Computed values

Calculations on gaseous CHF2Cl (name: chlorodifluoromethane) with binary-encounter-Bethe (BEB) theory on G0W0 levels//ωB97X-D3(BJ) (remark: not checked against measurements) yield a total ionization cross section at an incident electron energy of 15 eV of 0.407 Å², a total ionization cross section at an incident electron energy of 20 eV of 1.61 Å², a total ionization cross section at an incident electron energy of 30 eV of 3.96 Å², a total ionization cross section at an incident electron energy of 50 eV of 6.34 Å², a total ionization cross section at an incident electron energy of 70 eV of 7.16 Å² and a total ionization cross section at an incident electron energy of 100 eV of 7.35 Å².